Simulation summary

clean Ru(0001) surface, reaction [C12H28NSi]* + HfCl4 → Cl* + [C12H28NSi]HfCl3* at a full inhibitor layer of (dimethylamino)dimethyl(octyl)silane (bound by SiMe2(nOct)(NMe2) → SiC12H28N* + ½ H2; 1.9 per nm²), less one molecule per cell,, 1.57 nm² supercell; optB88-vdW//r2SCAN+rVV10 (remark: not checked against measurements; from a constrained structure, not a true saddle; the reference layer relaxed to a lower form); transition-state energy relative to the separated reactants 0.55 eV; ΔE‡ (from the adsorbed state) 1.16 eV
amorphous SiO2 with 4.1 OH per nm², reaction O-H* + CoCp(CO)2 → O-Co(CO)2* + CpH (CoCp(CO)2 = dicarbonyl(cyclopentadienyl)cobalt) at a full inhibitor layer of (dimethylamino)trimethylsilane (bound by SiMe3(NMe2) + H* → SiC3H9* + C2H7N; 2.8 per nm²), less one molecule per cell,, 1.45 nm² cell, gas at 10 Pa; transition-state theory on rev-vdW-DF2//r2SCAN+rVV10 (remark: not checked against measurements; one patch of a glass that a learned potential made; the slab has a lower form; with estimated vibrations); log10 of the rate constant from the adsorbed state in s⁻¹ at 250 °C -7.7
clean W(110) surface, triisobutylaluminium adsorbed on a full inhibitor layer of butanethiol (bound by BuSH → C4H9S* + ½ H2; 6.1 per nm²), less one molecule per cell,, 1.48 nm² supercell; optB88-vdW//r2SCAN+rVV10 (remark: not checked against measurements; the reference layer relaxed to a lower form); adsorption energy for molecular (undissociated) adsorption, negative if favorable -1.01 eV
a-HfO₂ slab with 6.7 surface OH per nm², reaction HfCl4 → HfCl3* + Cl* at a full inhibitor layer of methanethiol (bound by MeSH + OH* → CH3S* + H2O; 3.3 per nm²), less one molecule per cell,, at a gas pressure of 10 Pa, in a 1.19 nm² simulation cell; transition-state theory on rev-vdW-DF2//r2SCAN+rVV10 (remark: not checked against measurements; one patch of a glass that a learned potential made; with estimated vibrations); log10 of the rate constant from the adsorbed state in s⁻¹ at 250 °C 4.9
pristine (100) surface of TiN, reaction Ru(tmm)(CO)3 → Ru(tmm)(CO)2* + CO* (Ru(tmm)(CO)3 = tricarbonyl(trimethylenemethane)ruthenium) at a full inhibitor layer of iodoethane (bound by EtI → C2H5* + I*; 1.7 per nm²), at a gas pressure of 10 Pa, in a 1.78 nm² simulation cell; transition-state theory on rev-vdW-DF2//r2SCAN+rVV10 (remark: not checked against measurements; an unconfirmed saddle; with estimated vibrations); common logarithm of the rate coefficient for the reverse process (per second) at 250 °C 0.1
clean Cu(111) surface, reaction Ru(tmm)(CO)3 → Ru(CO)3* + tmm* (Ru(tmm)(CO)3 = tricarbonyl(trimethylenemethane)ruthenium) at a full inhibitor layer of octylphosphonic acid (bound by OctPO3H2 → PC8H18O3* + ½ H2; 5.4 per nm²), less one molecule per cell,, 1.48 nm² supercell; optB88-vdW//r2SCAN+rVV10 (remark: not checked against measurements; a surface atom is drawn up, over an unknown barrier; from a constrained structure, not a true saddle; its electronic state is in doubt; the inhibitors move aside, over an unknown barrier; the reference layer relaxed to a lower form); transition-state energy relative to the separated reactants 2.92 eV; ΔE‡ (from the adsorbed state) 3.44 eV; ΔETS, inhibited minus uninhibited surface, each at its best site 3.02 eV
clean Mo(110) surface, reaction MoO2Cl2 → MoO2Cl* + Cl* at a full inhibitor layer of butyltrihydroxysilane (bound by Si(nBu)(OH)3 → SiC4H11O3* + ½ H2; 5.2 per nm²), 1.54 nm² supercell; r2SCAN+rVV10 (remark: not checked against measurements; the inhibitors move aside, over an unknown barrier; the reference layer relaxed to a lower form; the top may be a constrained point on the way into the layer); transition-state energy relative to the separated reactants 1.38 eV